[PBEsol] Co9ZnGa2 in #123, -4.5% isotropic strain within the (001) plane: net magnetization = 1.0 Bohr magnetons per atom
[r²SCAN] CuCr2IO6 in #146: net magnetization = 0.6 Bohr magnetons per atom
[DD-RSH-CAM] RuCuC5N6O in #107: net magnetization = 0.1 Bohr magnetons per atom
[r²SCAN] Pb2Cu2CoO2S2 in #139 (remark: doubtful: the cells may be in different spin or electronic states, so their differences needn't come from the stated change): net magnetization = 0.2 Bohr magnetons per atom
[HSE06] UCuSb in #194: net magnetization = 1.0 Bohr magnetons per atom
[PBEsol] Na6CrS4 in #186: net magnetization = 0.4 Bohr magnetons per atom
[BLYP] LaCrC2 in #38, P = 4 GPa: net magnetization = 0.3 Bohr magnetons per atom
[PBEsol] CrCo5 in #123: net magnetization = 1.1 Bohr magnetons per atom
[PBEsol] InCuFe2S4 in #121, in the unit cell of InCuFe2Se4: net magnetization = 0.0 Bohr magnetons per atom
[rVV10] NiMnO2F2 in #65 (remark: not the ground state): net magnetization = 0.8 Bohr magnetons per atom
[HSE06] Zr4CoSe8 in #12: net magnetization = 0.1 Bohr magnetons per atom
[optB86b-vdW+U+SOC] GdCoGe3 in #107: net magnetization = 1.4 Bohr magnetons per atom
[PBEsol] MoCo2Al in #225, spin spiral with a rotation angle of 90°: net magnetization = 0.0 Bohr magnetons per atom
[r²SCAN] TiCrMo2C2N2 in #164: net magnetization = 0.1 Bohr magnetons per atom
[BEEF-vdW] V3Te4 in #12: net magnetization = 0.3 Bohr magnetons per atom
[LDA+SOC] CaCoSb2 in #129: net magnetization = 0.1 Bohr magnetons per atom